Simulation summary

At the DFT (r2SCAN) level, Hf5Al3C (#193) shows a formation energy of -0.52 eV per atom.
At the DFT (r2SCAN) level, VRu3Ga2 (#123) shows an interband ε2 (3 eV) of 24 and an interband ε2 (5 eV) of 9.1.
At the DFT (r2SCAN) level, Y8Ga3Se4S (#166) shows a resistivity times mean free path along worst axis of 55.1 ×10⁻¹⁶ Ω m².
According to DFT (r2SCAN), SrLaB12 (#123) has an interband ε2 (3 eV) of 5.6 and an interband ε2 (5 eV) of 8.4.
At the DFT (r2SCAN) level, Ca2Pt4Al3Sn (#115) shows an electrons per atom (filled shells, Pt 5d) of 9.2, a band centre from the Fermi level (filled shells, Pt 5d) of -3.80 eV, an electrons per atom (filled shells, Al 3p) of 2.3, a band centre from the Fermi level (filled shells, Al 3p) of -3.51 eV, an electrons per atom (filled shells, Sn 5s) of 1.4 and a band centre from the Fermi level (filled shells, Sn 5s) of -8.09 eV.
According to DFT (r2SCAN), Ag3Al5 (C2/m) has an interband ε2 (0.5 eV) of 139, an interband ε2 (0.75 eV) of 105, an interband ε2 (1 eV) of 62, an interband ε2 (1.25 eV) of 40, an interband ε2 (1.5 eV) of 29 and an interband ε2 (2 eV) of 20.
According to DFT (r2SCAN), Sr3In3Sn2 (Cmcm) has a mean interband ε2 from 800 to 2500 nm of 25.
According to DFT (r2SCAN), La3Pd4Zn4 (#71) has an electrons per atom (filled shells, Zn 3d) of 10 and a band centre from the Fermi level (filled shells, Zn 3d) of -7.33 eV.
According to DFT (r2SCAN), MnPt3 (Cmmm) has a mean Bader basin volume (Mn) of 10.1 Å³ and a mean Bader basin volume (Pt) of 16.7 Å³.
According to hybrid DFT (HSE06), NaIn2TiBr6 (#2) has a calculated least direct gap of 2.42 eV.
At the r2SCAN+rVV10 shifted to the HSE06 gap level, RbNa2Ge2Br7 (#44) shows a refractive index at long wavelengths of 2.23, an electronic permittivity of 4.97, a refractive index at 589 nm of 2.52, a birefringence at long wavelengths of 0.342, a birefringence at 589 nm of 0.615 and an onset of direct absorption at 1 per μm of 1.89 eV.
At the DFT (r2SCAN) level, BaTmF5 (#15) shows an electron mass (along b) of 0.60 m_e, an electron mass (normal to the bc plane) of 0.65 m_e and an electron mass (along c) of 0.72 m_e.